Cu4CaBaSi4 (space group Cmmm)
functional: DFT-HSE06
average DOS within approximately ±0.2 eV of the Fermi level: 0.310 states/eV per atom
GH: 50.18 GPa
Young's modulus E in the Hill approximation: 125.3 GPa
VRH Poisson's ratio: 0.249
longitudinal sound velocity vl (polycrystalline): 5.428 km/s
vt (polycrystal): 3.140 km/s

Nb2PdS4Se2 (space group C2/m), [010] axis strained uniaxially by +0.5%
functional: rVV10
average DOS within approximately ±0.2 eV of the Fermi level: 0.177 states/eV per atom
strain energy Es: 0.257 meV atom⁻¹
applied uniaxial stress (σ > 0 for tension): 0.725 GPa

Al7Ti (space group Fm-3m)
functional: DFT-HSE06
average DOS within approximately ±0.2 eV of the Fermi level: 0.536 states/eV per atom

SnAg4Ni (space group C2/m)
functional: DFT-r2SCAN
average DOS within approximately ±0.2 eV of the Fermi level: 0.368 states/eV per atom

NiAs-type TiS, under biaxial strain of -2.4% in the (10-10) plane, other dimensions fixed
functional: DFT (LDA)
remark: doubtful: the average over energy may be far from the value at the Fermi level itself, and can even change the other way
average DOS within approximately ±0.2 eV of the Fermi level: 0.550 states/eV per atom

Zr4C3N (space group Cmmm)
functional: DFT-HSE06
average DOS within approximately ±0.2 eV of the Fermi level: 0.146 states/eV per atom

Mo4TiNb2 (space group R3m)
functional: MS-PBEl
average DOS within approximately ±0.2 eV of the Fermi level: 0.774 states/eV per atom

BaSc2AgZn (space group I4mm)
functional: DFT-r2SCAN
average DOS within approximately ±0.2 eV of the Fermi level: 1.107 states/eV per atom

Ti2N (space group P-3m1), +1.2% [11-20]/[1-100] shear strain
functional: DFT-r2SCAN
average DOS within approximately ±0.2 eV of the Fermi level: 0.953 states/eV per atom
average Fermi velocity: 2.324 10⁵ m/s
strain energy Es: 0.869 meV atom⁻¹
tangential stress: 1.909 GPa

ZnCr4 (space group I4/m)
functional: DFT-PBEsol
average DOS within approximately ±0.2 eV of the Fermi level: 0.847 states/eV per atom
GH: 83.46 GPa
Young's modulus E in the Hill approximation: 223.9 GPa
C11: 341.6 GPa
C12: 179.0 GPa
C13: 173.7 GPa

AlNbZrC (space group P-6m2)
functional: r2SCAN+SOC
average DOS within approximately ±0.2 eV of the Fermi level: 0.369 states/eV per atom

C11b PdZr2
functional: DFT-PBEsol
remark: doubtful
average DOS within approximately ±0.2 eV of the Fermi level: 0.674 states/eV per atom
average Fermi velocity: 4.257 10⁵ m/s

AlPtS2 (space group R-3m)
functional: SCAN
average DOS within approximately ±0.2 eV of the Fermi level: 0.407 states/eV per atom
average Fermi velocity: 4.342 10⁵ m/s

Sn2GaAuBa (space group I4mm)
functional: WC
average DOS within approximately ±0.2 eV of the Fermi level: 0.336 states/eV per atom

1T-MnSe2
functional: rVV10
average DOS within approximately ±0.2 eV of the Fermi level: 0.536 states/eV per atom
average Fermi velocity: 2.659 10⁵ m/s
electron spin polarization in an energy window around EF: -21.42 %
largest atomic spin magnetic moment: 2.967 μ_B
experimental value: MnSe2 (cubic, Pa-3): ordered moment = 5 μB (for Mn, 4.2 K)

Ga4InAs2Sb3 (space group R3m), [0001] axis strained uniaxially by +0.75%
functional: r2SCAN+SOC
average DOS within approximately ±0.2 eV of the Fermi level: 0.015 states/eV per atom

Ru2CoAl4 (space group R-3m), +2% uniaxial strain along [11-20]
functional: DFT-HSE06
average DOS within approximately ±0.2 eV of the Fermi level: 0.285 states/eV per atom
strain energy Es: 3.929 meV atom⁻¹
applied uniaxial stress (σ > 0 for tension): 4.409 GPa

Ru2MoNb3 (space group Cmmm), (001) plane strained biaxially by +0.75%
functional: DFT-r2SCAN
average DOS within approximately ±0.2 eV of the Fermi level: 0.682 states/eV per atom
strain energy Es: 2.282 meV atom⁻¹
direction-averaged in-plane stress σip (positive for tension): 3.024 GPa

PtNiGe2Si2 (space group R-3m), -1.2% uniaxial strain along [0001]
functional: DFT (LDA)
average DOS within approximately ±0.2 eV of the Fermi level: 0.335 states/eV per atom

NbTiAs (space group P4/nmm), keeping the ScNbAs lattice
functional: MS-PBEl
average DOS within approximately ±0.2 eV of the Fermi level: 0.721 states/eV per atom

PtRh2LuB (space group P4/mmm)
functional: DFT-PBEsol
average DOS within approximately ±0.2 eV of the Fermi level: 0.055 states/eV per atom
GH: 90.65 GPa
Young's modulus E in the Hill approximation: 237.9 GPa
C11: 363.7 GPa
C12: 139.8 GPa
C13: 122.0 GPa

Zn2YBaGe2 (space group P-3m1)
functional: rSCAN
average DOS within approximately ±0.2 eV of the Fermi level: 0.560 states/eV per atom

CoIrAg (space group I4mm), on the lattice of CoNiAg
functional: TPSS
average DOS within approximately ±0.2 eV of the Fermi level: 1.108 states/eV per atom
average Fermi velocity: 2.920 10⁵ m/s
electron spin polarization in an energy window around EF: -4.32 %
largest atomic spin magnetic moment: 1.370 μ_B

AlW2 (space group I4/mcm), keeping the Nb2Al lattice
functional: rev-vdW-DF2
average DOS within approximately ±0.2 eV of the Fermi level: 0.703 states/eV per atom

La2GaAl2Ge (space group P-6m2), +0.5% biaxial strain in the (0001) plane
functional: rev-vdW-DF2
average DOS within approximately ±0.2 eV of the Fermi level: 0.414 states/eV per atom
strain energy Es: 0.595 meV atom⁻¹
direction-averaged in-plane stress σip (positive for tension): 0.777 GPa

AlAu5Hf (space group P4/mmm), keeping the HfPt5Al lattice
functional: DFT (LDA)
average DOS within approximately ±0.2 eV of the Fermi level: 0.570 states/eV per atom

ScGe2GaSe5 (space group P3m1)
functional: TASK
average DOS within approximately ±0.2 eV of the Fermi level: 0.293 states/eV per atom

TiSrGe (space group P4/nmm)
functional: DFT-PBEsol
average DOS within approximately ±0.2 eV of the Fermi level: 1.122 states/eV per atom
electron spin polarization in an energy window around EF: 1.24 %
GH: 20.20 GPa
Young's modulus E in the Hill approximation: 47.08 GPa
C11: 86.39 GPa
C12: 22.34 GPa

ZnHf3N (space group Pm-3m)
functional: DFT-HSE06
average DOS within approximately ±0.2 eV of the Fermi level: 0.410 states/eV per atom

Hf3TiC4 (space group Pm-3m)
functional: LAK
average DOS within approximately ±0.2 eV of the Fermi level: 0.103 states/eV per atom

GaNi4Zr (space group F-43m)
functional: DFT-HSE06
average DOS within approximately ±0.2 eV of the Fermi level: 0.530 states/eV per atom

Ag (space group Fm-3m)
functional: DFT (LDA)
average DOS within approximately ±0.2 eV of the Fermi level: 0.270 states/eV per atom
average Fermi velocity: 14.02 10⁵ m/s
isotropically averaged Drude plasma energy: 9.061 eV
orientationally averaged ρλ figure of merit: 8.521 10⁻¹⁶ Ω m²
experimental value: plasma energy = 9.1 eV (300 K, infrared Drude fit)